Simulation summary

When NdAuPb [#186] (using the NdAuSn cell parameters) is calculated with DFT-PBEsol, the net spin moment is 1.1 Bohr magnetons per atom.